Simulation summary

MoAlSb (space group I4mm, #107) / HSEsol / theoretical bandgap 0.00 eV
Ti<sub>5</sub>Se<sub>4</sub> (space group I4/m, #87) / HSE03 / theoretical bandgap 0.00 eV
alpha-cristobalite germanium(IV) oxide / evGW@r²SCAN / theoretical bandgap 7.63 eV [experimental value: GeO2 (rutile, P42/mnm): band gap 4.68 eV]
(0001)-oriented Bi<sub>3</sub>Se<sub>3</sub>O surface (space group P6<sub>3</sub>/m, #176), thickness t = 12.1 Å / HSE06 / theoretical bandgap 0.00 eV
Ru<sub>2</sub>CoCuAl<sub>4</sub>, (110)-oriented film, ca. 8 Å thick / HSE06 / theoretical bandgap 0.00 eV
MgInVCl6 (space group P312), (11-20) surface, 9.5 Å film / HSE06 / theoretical bandgap 2.36 eV
Ir<sub>5</sub>Rh<sub>4</sub> (space group Immm, #71) / HISS / theoretical bandgap 0.00 eV
IrSF (space group P3m1, #156) / HISS / theoretical bandgap 2.81 eV